According to HISS, the (11-20) surface of Co3Cu [R-3m] (6.1 Å film) (remark: doubtful: the cells may be in different spin or electronic states, so their differences needn't come from the stated change) has a mean density of states in a window of roughly ±0.2 eV centred on EF of 0.168 states/eV per atom, a spin polarisation in the vicinity of the Fermi level of 24.53 % and a maximum local spin moment of 2.274 μB.
According to r2SCAN, the CsCl-type ThSe (110) surface (5.1 Å thick film) (remark: doubtful) has a mean density of states in a window of roughly ±0.2 eV centred on EF of 0.925 states/eV per atom.